DFT results

At the r2SCAN ΔSCF on r2SCAN+rVV10 geometries level, a Se atom (bonded to 2 H, and to Hf of the surface) of intact adsorbed H2Se on amorphous HfO2 with 6.7 OH per nm² (coverage 0.84 per nm²) (remark: its lab check passed, but had no case like this; one small patch, and a learned potential made the glass; its calibration, in a metal, may not carry over) shows a Se 3d5/2 core ionization energy (relative to the vacuum level of the surface with no adsorbate, calibrated using one experimental peak) of 61.01 eV.
At the r2SCAN ΔSCF on r2SCAN+rVV10 geometries level, a Se atom (bonded to 3 Co of the surface) of reacted H2Se (split into Se (on Co) and 2 × H (on Co)) on clean Co(0001) surface (surface coverage 1.19 nm⁻²) (remark: its lab check passed, but had no case like this; its calibration, in a metal, may not carry over; other products may be lower) shows a Se 3d5/2 binding energy (referenced to the Fermi level, calibrated to one measured line) of 53.42 eV.